Calculated properties

At the rev-vdW-DF2 level, the reaction Ru(hfac)2(CO)2* → Ru(CF3C(O)CC(CF3)O)(hfac)(CO)2* + H* on Ru(0001) precovered with 13.2 Al per nm² (1.59 nm² cell, hfac: hexafluoroacetylacetonate) (remark: the barrier may be too high, as the path starts above the reactants' lowest state; the surface itself rearranges; the layer rearranges into a higher form than its reference, and a lower one may exist; the search may have missed a lower arrangement of the layer) shows a C-H separation at the saddle point for the dissociating bond of 1.77 Å, a transition-state imaginary-mode wavenumber with immobile slab atoms, sign dropped of 390 cm⁻¹, a q_Bader(ads) at the TS of -4.93 e and a ZPE correction to E_a,fwd of -0.24 eV.

According to rev-vdW-DF2, the CCHCHCHCC + O → CCCHCHCC + OH reaction with all species adsorbed on Rh(100) has a C-H separation at the saddle point for the dissociating bond of 1.50 Å, a TS H···O distance (bond formation) of 1.24 Å, a transition-state imaginary-mode wavenumber with immobile slab atoms, sign dropped of 1683 cm⁻¹, a q_Bader(ads) at the TS of -1.49 e and a ZPE correction to E_a,fwd of -0.16 eV.

At the rev-vdW-DF2 level, the reaction Ir(CH2CHCH2)(CO)3* + O* → Ir(CH2CCH2)(CO)3* + OH* on Ir(211) precovered with 7.7 O per nm² (1.82 nm² cell) (remark: the barrier may be too high, as the path starts above the reactants' lowest state) shows a C-H separation at the saddle point for the dissociating bond of 1.34 Å, a TS H···O distance (bond formation) of 1.36 Å, a transition-state imaginary-mode wavenumber with immobile slab atoms, sign dropped of 1525 cm⁻¹, a q_Bader(ads) at the TS of -0.77 e and a ZPE correction to E_a,fwd of -0.18 eV.

At the rev-vdW-DF2 level, the CH2CHC + O → CHCHC + OH reaction with all species adsorbed on Pt(111) shows a C-H separation at the saddle point for the dissociating bond of 1.32 Å, a TS H···O distance (bond formation) of 1.28 Å, a transition-state imaginary-mode wavenumber with immobile slab atoms, sign dropped of 1335 cm⁻¹, a q_Bader(ads) at the TS of -0.72 e and a ZPE correction to E_a,fwd of -0.15 eV.